Task: estimate the optPBE-vdW result for CrTiAs2 [P-3m1] (on the lattice of CrHfAs2).
Answer: density of states within about 0.4 eV of the Fermi level 0.703 states/eV per atom and largest spin moment on one atom 2.846 μB

Task: estimate the LDA result for TiFe2In [Fm-3m].
Answer: density of states within about 0.4 eV of the Fermi level 1.040 states/eV per atom, spin polarisation near the Fermi level -44.96 % and largest spin moment on one atom 0.562 μB

Q: What does r2SCAN give for CaY2Pt3 [P4/mmm]?
A: The density of states within about 0.4 eV of the Fermi level is 0.445 states/eV per atom and the highest zone-centre vibration of the computed cell is 215.7 cm⁻¹.

Q: What does r2SCAN give for Ca2ZnRu2 [C2/m]?
A: The density of states within about 0.4 eV of the Fermi level is 0.418 states/eV per atom and the highest zone-centre vibration of the computed cell is 278.4 cm⁻¹.

Q: What does PBEsol give for Zr3O2S [P63/mmc]?
A: The density of states within about 0.4 eV of the Fermi level is 0.491 states/eV per atom, the shear modulus (Hill average) is 81.76 GPa, the Young's modulus (Hill average) is 214.9 GPa, the elastic constant C11 is 261.0 GPa, the elastic constant C12 is 160.6 GPa and the elastic constant C13 is 149.6 GPa.

Task: estimate the rSCAN result for Ti2NbC2Si [P63mc].
Answer: density of states within about 0.4 eV of the Fermi level 0.305 states/eV per atom

Q: What does rVV10 give for Ca3As2P [P-62m] (-1.5% uniaxial strain along [0001])?
A: The density of states within about 0.4 eV of the Fermi level is 0.090 states/eV per atom.

Task: estimate the HSE06 result for NbAl [C2/m].
Answer: density of states within about 0.4 eV of the Fermi level 0.380 states/eV per atom and highest zone-centre vibration of the computed cell 331.2 cm⁻¹

Task: estimate the revTPSS result for MgRuO4 [Pnc2].
Answer: density of states within about 0.4 eV of the Fermi level 0.637 states/eV per atom

Task: estimate the WC result for Sc2Zr2CoNiZn2 [I4mm].
Answer: density of states within about 0.4 eV of the Fermi level 0.830 states/eV per atom

Task: estimate the PBEsol result for BaAg2 [P6/mmm].
Answer: density of states within about 0.4 eV of the Fermi level 0.442 states/eV per atom

Q: What does r2SCAN give for FeGa2 [Pmmm]?
A: The density of states within about 0.4 eV of the Fermi level is 0.363 states/eV per atom, the shear modulus (Hill average) is 63.11 GPa, the Young's modulus (Hill average) is 158.6 GPa, the highest zone-centre vibration of the computed cell is 312.7 cm⁻¹, the largest spin moment on one atom is 1.966 μB and the Poisson's ratio (Hill average) is 0.256.

Q: What does rVV10 give for Hf2ZrSnSe8 [C2/m]?
A: The density of states within about 0.4 eV of the Fermi level is 0.263 states/eV per atom.

Q: What does r²SCAN+rVV10+SOC give for Sc3HfTa2P6 [C2/m]?
A: The density of states within about 0.4 eV of the Fermi level is 0.355 states/eV per atom.

Experiment gives MnO (Fm-3m) an ordered moment of 5 μB (for Mn, neutron diffraction).
Q: What does PBEsol give for MnO (manganese monoxide) [F-43m]?
A: The density of states within about 0.4 eV of the Fermi level is 0.434 states/eV per atom, the spin polarisation near the Fermi level is -3.27 %, the highest zone-centre vibration of the computed cell is 445.4 cm⁻¹ and the largest spin moment on one atom is 4.056 μB.

Q: What does PBEsol give for TaNb2Au6Al3 [Cmmm]?
A: The density of states within about 0.4 eV of the Fermi level is 0.489 states/eV per atom, the shear modulus (Hill average) is 53.69 GPa, the Young's modulus (Hill average) is 146.1 GPa, the Poisson's ratio (Hill average) is 0.360, the longitudinal speed of sound in a polycrystal is 4.227 km/s and the transverse speed of sound in a polycrystal is 1.976 km/s.

Q: What does vdW-DF-cx give for Ir4Ru [I4/m]?
A: The density of states within about 0.4 eV of the Fermi level is 0.924 states/eV per atom.

Task: estimate the rev-vdW-DF2 result for NbRu2RhAl2 [P2/m].
Answer: density of states within about 0.4 eV of the Fermi level 0.270 states/eV per atom

Q: What does HSE12 give for Ta6CN5 [P-31m]?
A: The density of states within about 0.4 eV of the Fermi level is 0.198 states/eV per atom.

Q: What does rev-vdW-DF2 give for Re4S3Se5 [P3m1] (remark: doubtful: it relaxed to a cell whose proportions differ from the given one's by over 8%)?
A: The density of states within about 0.4 eV of the Fermi level is 0.769 states/eV per atom.

Q: What does r²SCAN+D3(BJ)-ATM give for VSe2 [R-3m]?
A: The density of states within about 0.4 eV of the Fermi level is 0.588 states/eV per atom, the spin polarisation near the Fermi level is 77.98 % and the largest spin moment on one atom is 1.300 μB.

Q: What does r²SCAN+D3(BJ)+SOC give for Ca2Rh6GaSnGe2 [P-6m2]?
A: The density of states within about 0.4 eV of the Fermi level is 0.454 states/eV per atom.

Q: What does LDA (VWN) give for Sc2IrCu [Immm]?
A: The density of states within about 0.4 eV of the Fermi level is 0.622 states/eV per atom.

Q: What does AM05 give for Pt4SO3 [I-42m]?
A: The density of states within about 0.4 eV of the Fermi level is 0.255 states/eV per atom.

Q: What does r2SCAN give for Sr2PdAl3 [P-6m2]?
A: The density of states within about 0.4 eV of the Fermi level is 0.597 states/eV per atom and the highest zone-centre vibration of the computed cell is 372.2 cm⁻¹.

Q: What does LDA give for Ge2Te3 [P-31m]?
A: The density of states within about 0.4 eV of the Fermi level is 0.395 states/eV per atom.

Q: What does HISS+SOC give for Ta2GeP [Pc]?
A: The density of states within about 0.4 eV of the Fermi level is 0.361 states/eV per atom.

Q: What does OFR2 give for Nb3CoIr2Al6 [Cmmm]?
A: The density of states within about 0.4 eV of the Fermi level is 0.363 states/eV per atom.

Q: What does WC give for InAl2GaP2Bi2 [Amm2]?
A: The density of states within about 0.4 eV of the Fermi level is 0.096 states/eV per atom.

Task: estimate the WC result for Fe2SnGe [Immm].
Answer: density of states within about 0.4 eV of the Fermi level 0.784 states/eV per atom

Q: What does HSE06 give for La6AsP3 [Cm]?
A: The density of states within about 0.4 eV of the Fermi level is 0.567 states/eV per atom and the energy of mixing from La3P2 and La3As2 in the P-3m1 structure is 1.863 meV/atom.

Task: estimate the LDA result for Zr2VCrGe2 [Immm].
Answer: density of states within about 0.4 eV of the Fermi level 0.637 states/eV per atom and largest spin moment on one atom 0.000 μB